the gas-phase reaction Co(CH2CHCH2)(CO)3 → Co(CH2CHCH2)(CO)2 + CO was studied in a collision-limit estimate on CCSD(T)//PBE0-D3(BJ) with Lindemann falloff (remark: not checked against measurements; a large T1 diagnostic), where its log₁₀ kub (s⁻¹), upper bound at T = 300 °C and p(N2) = 100 Pa equals 5.7. the gas-phase reaction AlH2(N(CH3)2) → AlH2(CH3NCH2) + H was studied in a collision-limit estimate on PBE0-D3(BJ) with Lindemann falloff (remark: not checked against measurements), where its log₁₀ kub (s⁻¹), upper bound at T = 300 °C and p(N2) = 100 Pa equals -15.6. the gas-phase reaction MoO2Br → MoO2 + Br was studied in a collision-limit estimate on ωB97M(2)//PBE0-D3(BJ) with Lindemann falloff (remark: not checked against measurements), where its log₁₀ kub (s⁻¹), upper bound at T = 300 °C and p(N2) = 100 Pa equals -22.4. the gas-phase reaction CH3C(CH3)O → CH3CO + CH3 was studied in a collision-limit estimate on ωB97M-V//PBE0-D3(BJ) with Lindemann falloff (remark: not checked against measurements), where its log₁₀ kub (s⁻¹), upper bound at T = 300 °C and p(N2) = 100 Pa equals -13.4. Within a collision-limit estimate on ωB97M-V//PBE0-D3(BJ) with Lindemann falloff, the gas-phase reaction Cu(hfac)(vtms) → Cu(hfac) + vtms (hfac: hexafluoroacetylacetonate, vtms: vinyltrimethylsilane, SiC5H12) (remark: not checked against measurements) is found to have a log₁₀ kub (s⁻¹), upper bound at T = 300 °C and p(N2) = 100 Pa of 4.4. Within a collision-limit estimate on PBE0-D3(BJ) with Lindemann falloff, the gas-phase reaction SiBr2I2 → SiBr2I + I (remark: not checked against measurements) is found to have a log₁₀ kub (s⁻¹), upper bound at T = 300 °C and p(N2) = 100 Pa of -9.3. the gas-phase reaction Al(CH3CH(CH2)CH3)2(MeCp) → Al(CH3CH(CH2)CH3)(MeCp)(CH3) + CH3CHCH2 was studied in transition-state theory on PBE0-D3(BJ) with Lindemann falloff (remark: the same calculation in ωB97M-V missed its lab check on main-group rates; a bond opens before this saddle, over an unknown barrier), where its log₁₀ kub (s⁻¹), upper bound at T = 300 °C and p(N2) = 100 Pa equals -2.9. the gas-phase reaction Cu(Me-amd) → CuH + CH3NC(CH3)NCH2 (Me-amd: N,N'-dimethylacetamidinate) was studied in transition-state theory on ωB97M-V//PBE0-D3(BJ) with Lindemann falloff (remark: this method missed its lab check on main-group rates; the saddle lies below the separated products), where its log₁₀ kub (s⁻¹), upper bound at T = 300 °C and p(N2) = 100 Pa equals 3.0.